[PBEsol] NbMoCoAl₉ [P312, #149], substitutional silver on the aluminum site (site 3 of 4), 1 in 27: density of states within about 0.4 eV of the Fermi level = 0.697 states/eV per atom
[PET-OMat-S (machine-learned potential)] Fe₃CoPt₄ [P4/mmm, #123], (110) surface plane, 9.5 Å film: surface energy = 2.18 J/m²
[r²SCAN] Ti3Mo2 [R-3m], (0001) surface, 4.6 Å film: density of states within about 0.2 eV of the Fermi level = 1.472 states/eV per atom
[r²SCAN] NbPt3 [P21/m], Cd substituting for Nb (site 2 of 2), 1 in 8: lattice constant a = 4.908 Å, lattice constant b = 5.588 Å, lattice constant c = 9.329 Å, mean distance from the doped site to its 12 nearest neighbours = 2.861 Å, change in volume per atom = 0.410 %
[r²SCAN] LiO₂ [Pbca, #61], (001) surface plane, 11.0 Å film: ionization potential = 5.25 eV
[r²SCAN] GaAl₅ [P3̄m1, #164], (101̄0) surface plane, 4.9 Å film: mean distance to the nearest neighbour = 2.686 Å, distance between the film's outermost nuclei = 4.595 Å, shortest distance between two atoms = 2.626 Å
[r²SCAN+rVV10] γ-InSe [R3m, #160]: lattice constant a = 4.019 Å, lattice constant c = 25.24 Å [experimental value: a = 4.02, c = 25.05 Å (rhombohedral)]
[PET-OMat-S (machine-learned potential)] ordered In₀.₅Ga₀.₅S [I4/mcm, #140], neutral gallium vacancy, 32-atom cell, from the pure elements: defect formation energy = 3.10 eV